C<sub>16</sub>H<sub>11</sub>N<sub>3</sub> [P-1], at p = 4 GPa | r2SCAN (remark: doubtful) | average electron effective mass: 3.78 m₀
Ti<sub>6</sub>MoCu [Pmmm] | SG4 (remark: doubtful: it includes the strain energy of another functional's geometry) | energy relative to the I4/mmm ordering: -0.246 meV per atom
SrTaNO2 [Pmc21] | HSE06 | volume per atom: 13.2 A^3/atom
Cr<sub>2</sub>HgN [Pmmn] | PET-OMat-S (machine-learned potential) | heat of formation: -0.09 eV per atom
Sc<sub>2</sub>O<sub>3</sub> [Pbca] | evGW0@r²SCAN | calculated band gap: 6.48 eV [measured: Sc2O3 (Ia-3): band gap 6.0 eV (approximate)]
Mg3CdF8 [Cmmm], +1.5% biaxial strain in the (100) plane | PBEsol | average electron effective mass: 0.56 m₀
Ta<sub>2</sub>FeCu [P4/mmm], in the unit cell of Hf<sub>2</sub>FeCu | r2SCAN | bulk elastic modulus: 135 GPa
Pb<sub>6</sub>CdTe<sub>7</sub> [I4/mmm] | GW (G₀W₀@r²SCAN) | calculated minimum direct band gap: 1.268 eV